PBEsol gives titanium replacing aluminum at a Σ9 (221)/[1-10] symmetrical tilt grain boundary in NiAl with the CsCl structure (1.35 solute atoms per nm²) (remark: not checked against measurements; a lower structure may exist) a segregation energy at the most favourable site relative to the corresponding bulk NiAl site, negative if bound of -0.46 eV.